According to DD-PBE0 on HSE06 geometries, Y$_\text{Al}$–B$_\text{Al}$ in wurtzite AlN (P6$_3$mc, #186) (charge +1, spin 1/2, about Cs symmetry, nucleus: Al with 4 N at 1.87 to 1.94 Å, 1.94 Å from the atom with the most spin) has a quadrupole coupling eQVzz/h of ²⁷Al of 6.69 MHz and a net spin on the atom (in its Voronoi cell) of 0.001 electrons. At the DD-PBE0 on HSE06 geometries level, Zr$_\text{Al}$–Si$_\text{Al}$ in alpha-Al$_2$O$_3$ (charge +1, spin 1/2, about C1 symmetry, nucleus: Al with 6 O at 1.83 to 2.03 Å, 3.53 Å from the atom with the most spin) (remark: this charge is never the stable one) shows a quadrupole coupling eQVzz/h of ²⁷Al of -7.28 MHz and a net spin on the atom (in its Voronoi cell) of 0.005 electrons.